At the PBEsol level, orthorhombic CoAg3Ti2Al2 (No. 21) shows a reflectance R at λ = 589 nm of 52.23 %, a real refractive index (589 nm) of 3.136, a k (589 nm) of 3.025, a real refractive index (193 nm) of 1.332 and a k (193 nm) of 2.198. At the rVV10 level, a neutral Fe_Cl center (1-fold site) in orthorhombic FeCl4 (No. 65) (30-atom cell, Cl-rich) (remark: doubtful) shows a formation energy E_f of 4.85 eV. According to HSE06, tetragonal AgCu2(110) surface (No. 139) (7.7 Å film) (remark: doubtful: it includes the strain energy of another functional's geometry) has an E_surf of 1.09 J/m2. At the SCAN+rVV10 level, a Hf_Ta center in A15 Ta3Au (1 in 24) (remark: doubtful: it includes the strain energy of another functional's geometry) shows an energy of substitution of -0.50 eV.